DFT results

DFT-r2SCAN gives BiNa2LaS4 (P-1) (-3% uniaxial strain along [001]) a volume per atom of 24.2 Å^3/atom.
DFT (LDA) predicts that LiRhSi2 (P4/nmm) (remark: doubtful: it includes the strain energy of another functional's geometry) has a ΔEf of -0.46 eV per atom.
DFT-PBEsol predicts that Zr4Pt4CN (C2/m) has a volumetric mass density of 11.20 g cm⁻³, a nearest-neighbor distance averaged over all atoms of 2.312 Å, a lattice parameter a of 19.50 Å, a b lattice parameter of 2.872 Å, a c-axis lattice parameter of 6.279 Å and a lattice parameter β (conventional cell) of 98.94 degrees.
DFT-PBEsol gives Al2Ga3Zr3 (Pmmm) a volume per atom of 17.7 Å^3/atom.
DFT (LDA) predicts that V3WS2Se6 (P3m1) (remark: doubtful: it includes the strain energy of another functional's geometry) has a ΔEf of -0.76 eV per atom.
optB88-vdW gives ReVMo2S8 (Imm2) (-1.2% biaxial strain in the (010) plane) a hole eff. mass (directional harmonic avg.) of 0.952 mₑ.
PET-OMAD-S (machine-learned potential) gives Ga5InB2P8 (R3m) (-0.8% uniaxial strain along [0001]) an E_strain of 0.610 meV per atom and a σ (uniaxial, tension positive) of -1.389 GPa.
DFT-HSE06 predicts that a free-standing 2D crystal of SnGeBi4Se8 (remark: doubtful: it includes the strain energy of another functional's geometry) has a ΔEf of -0.32 eV per atom.